Calculated properties

The (111) surface of Ga16AsN15 in Im-3m was studied in r²SCAN, where its surface energy γ equals 0.44 J m-2.

A (101) slab of ScCoGe in Pnma, orthorhombic was studied in r²SCAN, where its r2SCAN molecular adsorption energy of H₂O equals -0.95 eV.